{"compound": "Au4InSn5", "space_group": "C2/m, no. 12", "method": "optPBE-vdW", "density of states within about 0.4 eV of the Fermi energy [states/eV per atom]": 0.396}
{"compound": "Mg14NiSn", "space_group": "Amm2", "system": "neutral Mg vacancy (site 1 of 7), 32-atom cell", "method": "BLYP", "density of states within about 0.4 eV of the Fermi energy [states/eV per atom]": 0.405}
{"compound": "TaRuP", "space_group": "Pnma", "system": "neutral Ru-on-Ta antisite, 24-atom cell", "method": "TM", "density of states within about 0.4 eV of the Fermi energy [states/eV per atom]": 0.392}
{"compound": "cubic TiAl3", "system": "vanadium at the Ti position, 1 in 8", "method": "r²SCAN+SOC", "density of states within about 0.4 eV of the Fermi energy [states/eV per atom]": 0.542}
{"compound": "YTa2Ni9", "space_group": "R-3m, no. 166", "system": "neutral missing Ta atom (VTa), 36-atom cell", "method": "PBEsol", "density of states within about 0.4 eV of the Fermi energy [states/eV per atom]": 1.071}
{"compound": "AuCu6Ga", "space_group": "P-6m2, no. 187", "method": "LDA", "density of states within about 0.4 eV of the Fermi energy [states/eV per atom]": 0.273}
{"compound": "Y2PtCu4Ga3", "space_group": "P-4m2, no. 115", "system": "Zr at the Y position (ZrY), 1 in 8", "method": "r²SCAN", "density of states within about 0.4 eV of the Fermi energy [states/eV per atom]": 0.504}
{"compound": "FeCoPd2P2", "space_group": "P-4m2", "system": "Ag substituting for Pd, 1 in 8", "method": "r²SCAN-L", "density of states within about 0.4 eV of the Fermi energy [states/eV per atom]": 0.537}
{"compound": "Ti5Nb5Si6", "space_group": "Cm, no. 8", "system": "neutral missing Si atom (VSi) (site 1 of 4), 48-atom cell", "method": "PBEsol", "density of states within about 0.4 eV of the Fermi energy [states/eV per atom]": 0.789}
{"compound": "rock-salt TiN", "space_group": "Fm-3m", "system": "Sb substituting for Ti, 1 in 27", "method": "r²SCAN", "density of states within about 0.4 eV of the Fermi energy [states/eV per atom]": 0.392}
{"compound": "ZnSbN", "space_group": "Cm", "system": "In substituting for Zn (site 2 of 2), 1 in 10", "method": "LDA", "remark": "doubtful: the average over energy may be far from the value at the Fermi level itself, and can even change the other way", "density of states within about 0.4 eV of the Fermi energy [states/eV per atom]": 0.169}
{"compound": "PdCuAl2", "space_group": "Fm-3m", "system": "Co substituting for Pd, 1 in 8", "method": "WC", "density of states within about 0.4 eV of the Fermi energy [states/eV per atom]": 0.239}
{"compound": "Ti2CN", "space_group": "P-1, no. 2", "system": "neutral N on the C site (NC) (site 1 of 2), 24-atom cell", "method": "BEEF-vdW", "density of states within about 0.4 eV of the Fermi energy [states/eV per atom]": 0.351}
{"compound": "fluorite-type PtSn2", "method": "LDA", "density of states within about 0.4 eV of the Fermi energy [states/eV per atom]": 0.360}
{"compound": "CaPd4Au8", "space_group": "C2/m", "system": "neutral O interstitial, 26-atom cell", "method": "TM", "remark": "doubtful", "density of states within about 0.4 eV of the Fermi energy [states/eV per atom]": 0.396}
{"compound": "BaAlP2O8", "space_group": "P-3m1", "method": "r²SCAN+D4", "density of states within about 0.4 eV of the Fermi energy [states/eV per atom]": 0.496}